First-principles data

| Compound | Symmetry | Case | Functional | Elastic strain energy per atom at a shear strain of 1.4% [meV per atom] | Elastic strain energy per atom at a shear strain of 3.5% [meV per atom] | Elastic strain energy per atom at a shear strain of 7% [meV per atom] | Elastic strain energy per atom at a shear strain of 10.5% [meV per atom] | Elastic strain energy per atom at a shear strain of 14% [meV per atom] | Elastic strain energy per atom at a shear strain of 17.5% [meV per atom] |
|---|---|---|---|---|---|---|---|---|---|
| AlN | P63mc, no. 186 | ordered substitutional alloy with Y occupying 1/6 of the Al sites, wurtzite-type, uncharged Al5YN6 cell in space group P31m, under pure shear stress along [-12-10] on (10-10), remaining stresses relaxed | r2SCAN meta-GGA | 0.7 | 4.2 | 16.4 | 36.2 | 62.6 | 94.4 |